Q: What does RPBE give for a threefold-coordinated Si atom (O_3≡Si•) near the interface of SiO2 on Si(001) (model 3) (3.6 Å into the amorphous SiO2 from interface 2, total charge 0, reaction: Si-H + NH3 → Si-NH2 + H2) (remark: one path at one site in one model; the reactants have a lower arrangement; not checked against measurements)?
A: The reactant-state energy measured from the neutral passivated site and a gas-phase NH3 molecule at infinite separation is 0.67 eV.

Q: What does r2SCAN meta-GGA give for a Ge DB backed by three Ge atoms near the Ge(001)/GeO2 interface (0.9 Å into the Ge from interface 1, total charge 0, reaction: Ge-H + NH3 → Ge-NH2 + H2) (remark: one path at one site in one model; an end point may not be fully relaxed; not checked against measurements)?
A: The reactant-state energy measured from the neutral passivated site and a gas-phase NH3 molecule at infinite separation is 0.40 eV and the final-state energy relative to the isolated neutral passivated site and gas-phase NH3 is 0.63 eV.